Simulation summary

MnCu5 in P2/m; LDA (VWN); magnetization M 0.59 μ_B/atom
InAlSc4N6 in Pmmn; optB88-vdW (remark: doubtful: it includes the strain energy of another functional's geometry); formation energy -1.64 eV/atom